Calculated properties

2-atom Al cluster on clean Ge(100), p(2×2) asymmetric-dimer reconstruction, best structure from the search, no reaction with the substrate
functional: GGA-PBEsol
remark: the same calculation in r2SCAN+rVV10 missed its lab check; may include a change of the surface itself; the intact adatom is only metastable
energy gain per atom on clustering of isolated adatoms (positive if clustering is favorable): 0.59 eV
adatom detachment energy (one atom, final state an isolated adatom): 1.19 eV

cluster of 2 niobium atoms on an octahedrally coordinated (1T) SnS2 monolayer, most stable structure found, including reactions with the surface
functional: HSE06+D3(BJ)//r2SCAN+rVV10
remark: the same calculation in r2SCAN+rVV10 missed its lab check; it reacts with the surface, and a lower structure may well be missing
energy gain per atom on clustering of isolated adatoms (positive if clustering is favorable): 0.65 eV
Eb/n relative to isolated gas-phase atoms (positive = bound): 6.54 eV